Calculated properties

We ran CCSD(T) with measured sublimation enthalpies on the reaction Ru(EtCp)(dmpd)(g) + 28 H2O(g) → Ru(s) + 14 CO2(g) + 38 H2(g) (dmpd: 2,4-dimethylpentadienyl) and found that its reaction enthalpy at 298 K is 12.65 eV.

When the reaction 3/2 Zn(C2H5)2(g) + 1/2 [RhCl3]2(g) → Rh(s) + 3/2 ZnCl2(g) + 3/2 C2H4(g) + 3/2 C2H6(g) is calculated with ωB97M(2) with measured sublimation enthalpies (remark: the same calculation in ωB97M-V missed its lab check), the reaction enthalpy at 298 K is -4.62 eV.

We ran CCSD(T) with measured sublimation enthalpies on Mo(CH₂CHCH₂)₄(g) + 2 CH₃OH(g) → Mo(s) + 4 CH₃CHCH₂(g) + 2 HCHO(g) and found that its reaction enthalpy at 298 K is -0.62 eV.

We ran CCSD(T) with measured sublimation enthalpies on the reaction Ir(C2H4)2Cp(g) + 41/4 O2(g) → Ir(s) + 9 CO2(g) + 4 H2(g) + 5/2 H2O(g) and found that its reaction enthalpy at 298 K is -45.42 eV.